Relaxed structures from a DFT study of the aqueous equilibrium [Au(CH3N5)(OH)(H2O)2]²⁺ ⇌ [Au(CH3N5)(OH)2(H2O)]⁺ + H⁺; ligand, in any protonation state: 5-aminotetrazolate

They can include metastable forms and fragments. Learned potentials proposed many of the starting structures.

A dissolved species (1 Au, 1 C, 7 H, 5 N and 3 O atoms, charge +1, singlet), relaxed in B3LYP-D4 in a continuum of water:
17
pbc="F F F"
Au -0.733 -1.221 0.369
N 1.867 0.523 -1.322
C 0.993 1.192 -0.592
N -0.047 0.688 0.107
N -0.692 1.717 0.709
N -0.12 2.813 0.426
N 0.927 2.524 -0.377
H 2.621 1.006 -1.801
H 1.779 -0.499 -1.34
O -1.499 -3.002 0.663
O -2.376 -0.427 1.37
O 0.82 -1.971 -0.565
H 0.473 -2.616 -1.206
H -2.227 0.528 1.545
H -0.799 -3.658 0.511
H 1.542 3.259 -0.732
H -2.529 -0.856 2.234

A dissolved species (1 Au, 1 C, 7 H, 5 N and 3 O atoms, charge +1, singlet), relaxed in B3LYP-D4 in a continuum of water:
17
pbc="F F F"
Au 0.506 -1.349 0.317
N -0.937 1.782 1.198
C -0.635 1.529 -0.062
N -0.082 0.403 -0.562
N 0.057 0.557 -1.901
N -0.371 1.698 -2.254
N -0.806 2.326 -1.14
H -1.347 2.673 1.466
H -0.712 1.059 1.889
O 0.132 -0.647 2.111
O 1.077 -3.078 1.043
O 0.911 -2.099 -1.582
H -1.199 3.268 -1.182
H -0.435 -1.306 2.55
H 1.188 -2.977 2.004
H 1.815 -2.462 -1.651
H 0.838 -1.378 -2.246

A dissolved species with 12 outer waters (1 Au, 1 C, 31 H, 5 N and 15 O atoms, charge +1, singlet), relaxed in B3LYP-D4 in a continuum of water:
53
pbc="F F F"
Au 0.882 0.956 0.822
N 2.109 -2.337 0.966
C 0.815 -2.131 0.752
N 0.159 -0.949 0.7
N -1.154 -1.204 0.479
N -1.331 -2.462 0.405
N -0.137 -3.067 0.571
H 2.728 -1.529 0.89
H 2.49 -3.289 0.902
O 2.635 0.323 0.173
O 1.658 2.764 0.919
O -0.957 1.562 1.464
H 3.201 1.115 0.183
H -0.986 2.51 1.858
H 1.349 3.233 0.106
H -0.021 -4.128 0.547
H -1.553 1.607 0.638
O -0.176 1.577 -2.531
H 0.517 0.878 -2.445
H 0.241 2.426 -2.259
O 0.66 3.965 -1.37
H 1.121 4.707 -1.79
H -0.211 4.32 -1.064
O 1.354 4.553 2.885
H 1.655 4.196 3.734
H 1.537 3.838 2.217
O 0.331 -5.697 0.514
H -0.025 -6.142 1.318
H 1.305 -5.648 0.639
O 1.771 -0.387 -2.356
H 1.354 -1.254 -2.233
H 2.184 -0.183 -1.484
O -4.072 0.313 -2.069
H -3.492 0.391 -2.867
H -4.038 -0.623 -1.82
O -2.235 1.851 -0.752
H -2.983 1.293 -1.079
H -1.496 1.677 -1.389
O 3.048 -5.106 0.784
H 3.531 -5.448 1.552
H 3.601 -5.335 0.02
O -1.817 4.522 -0.334
H -2.443 5.152 -0.722
H -2.165 3.621 -0.544
O -1.262 3.96 2.339
H -1.468 4.366 1.467
H -0.372 4.303 2.599
O -2.326 0.855 -4.129
H -1.515 1.132 -3.643
H -2.042 0.133 -4.709
O -0.813 -6.894 2.727
H -0.567 -7.824 2.857
H -0.581 -6.462 3.564
